Calculated properties

* Pd substituting for W in amorphous Ni₅₅W₄₅, mean over sites: PBEsol on r2SCAN geometries (remark: not checked against measurements; a learned potential made the glass; only 1 site gave a value; sites were chosen for an easy hop of the host's atom) binding energy to a neighbouring W vacancy (positive if they attract) 0.12 eV, barrier to hop into a neighbouring W vacancy 0.44 eV
* Re substituting for W in amorphous Ta₄₀W₃₅Si₂₅, mean over sites: r²SCAN (remark: not checked against measurements; a learned potential made the glass; only 2 sites gave a value; sites were chosen for an easy hop of the host's atom) binding energy to a neighbouring W vacancy (positive if they attract) 0.06 eV, barrier to hop into a neighbouring W vacancy 1.55 eV, activation energy of the vacancy hop relative to W's own (barrier difference less binding) -0.06 eV
* Re substituting for W in amorphous W₃₉Si₂₃N₃₈, mean over sites: r²SCAN (remark: not checked against measurements; a learned potential made the glass; sites were chosen for an easy hop of the host's atom) binding energy to a neighbouring W vacancy (positive if they attract) 0.10 eV, barrier to hop into a neighbouring W vacancy 1.32 eV, activation energy of the vacancy hop relative to W's own (barrier difference less binding) -0.25 eV
* V on W's site in amorphous WSi2, mean over sites: RPBE on r2SCAN geometries (remark: not checked against measurements; a learned potential made the glass; sites were chosen for an easy hop of the host's atom) binding energy to a neighbouring W vacancy (positive if they attract) -0.12 eV, barrier to hop into a neighbouring W vacancy 1.83 eV, activation energy of the vacancy hop relative to W's own (barrier difference less binding) -0.29 eV